Compound & Symmetry & System & Method & Remark & Result \\
\hline
tetragonal Ta4V & I4/m & - & r2SCAN & - & density of states within about 0.2 eV of the Fermi level 1.382 states/eV per atom \\
B2 CoGa & Pm-3m & -0.75% biaxial strain in the (111) plane & PBEsol & - & density of states within about 0.2 eV of the Fermi level 0.688 states/eV per atom; mean Fermi velocity 2.659 10⁵ m/s; energy relative to the unstrained cell 2.023 meV/atom; mean in-plane stress, positive in tension -3.076 GPa \\
SiCoGe & Pnma & -1% uniaxial strain along [010] & PBEsol+DMFT & - & calculated band gap 0.00 eV \\
monoclinic Cr3Se2Te2 & C2/m & - & HSE06 & - & net magnetic moment 1.43 μB/atom \\
orthorhombic Br2CSe4 & Pna2_1 & pressure: 0.5 GPa & r2SCAN+D3(BJ) & without LO-TO splitting & highest zone-center phonon frequency 900 cm-1 \\
trigonal Al4As5B2P & P3m1 & - & r2SCAN & - & elastic constant C13 39.60 GPa; elastic constant C33 225.9 GPa; elastic constant C44 43.48 GPa; Poisson's ratio (Hill average) 0.245; Vickers hardness (empirical estimate) 8.169 GPa; longitudinal speed of sound in a polycrystal 6.486 km/s \\
La2Ir3CuGa4 & P-4m2 & -2% biaxial strain in the (110) plane & optB88-vdW & - & density of states within about 0.2 eV of the Fermi level 0.722 states/eV per atom \\
tetragonal AsLa4Se7 & P-4m2 & constrained to the La4AsTe7 lattice & SG4 & - & density of states within about 0.4 eV of the Fermi level 0.220 states/eV per atom \\